First-principles data

Compound	Case	Functional	Remark	Energy relative to the polar Pca21 phase [meV per formula unit]
antipolar Pbca-HfO₂ with 6.25% of the host cations replaced by silver and 4.69% of the oxygen sites left vacant to compensate	stress-free, one quasi-random Hf30Ag2O61 cell	DFT (PBEsol)	not checked against measurements	-11.9
non-polar orthorhombic (Pbcn) HfO2 with S on 1.56% of the anion sites	stress-free, Hf32O63S cell	r2SCAN meta-GGA	not checked against measurements	3.2
monoclinic (P21/c) Hf0.5Zr0.5O2 with Al on 12.5% of the cation sites and Mo on 6.25% of the cation sites	stress-free, one quasi-random Hf13Zr13Al4Mo2O64 cell	r2SCAN+rVV10	not checked against measurements	-50.0
silicon and cerium co-doped HfO₂, antipolar orthorhombic phase (Pbca), at 6.25% and 6.25% of cation sites, respectively	stress-free, one quasi-random Hf28Si2Ce2O64 cell	DFT-LDA	not checked against measurements	9.4
monoclinic (P21/c) ZrO2 with Si on 3.12% of the cation sites and Ce on 3.12% of the cation sites	stress-free, one quasi-random Zr30SiCeO64 cell	DFT-LDA	not checked against measurements	-27.6
monoclinic P21/c ZrO₂ with 12.5% cation-site Ho doping and 3.12% of O sites vacant for charge compensation	stress-free, one quasi-random Zr28Ho4O62 cell	HSE06 on r2SCAN+rVV10 geometries	not checked against measurements; a more distorted form of the stress-free polar phase is lower	-53.5
tetragonal P42/nmc ZrO₂ with Al and W substituting 6.25% and 3.12% of the cations, respectively	stress-free, one quasi-random Zr29Al2WO64 cell	r2SCAN+rVV10	this method missed its lab check; the tetragonal cell is distorted, and is tetragonal only on average	-13.9
m-phase Hf₀.₇₅Zr₀.₂₅O₂ (P21/c) with a germanium content of 6.25% of all cations	stress-free, one quasi-random Hf23Zr7Ge2O64 cell	HSE06 on r2SCAN+rVV10 geometries	not checked against measurements	-62.0